OFR2 gives ZrCuAl (P-62m) a formation energy of -0.46 eV per atom. SevenNet-0 (machine-learned potential) gives OsIn3 (P42/mnm) a shear modulus (Hill average) of 16.02 GPa, a Young's modulus (Hill average) of 45.06 GPa, an elastic constant C11 of 99.75 GPa, an elastic constant C12 of 79.78 GPa, an elastic constant C13 of 70.07 GPa and an elastic constant C33 of 90.02 GPa. LAK predicts that BaPO3 (Fm-3m) has a theoretical band gap of 1.35 eV. HSE predicts that Sc$_3$Ni$_2$Al (P4/mmm) has a Poisson's ratio (Hill average) of 0.257, a longitudinal speed of sound in a polycrystal of 6.231 km/s, a transverse speed of sound in a polycrystal of 3.563 km/s and an elastic Debye temperature of 458.4 K.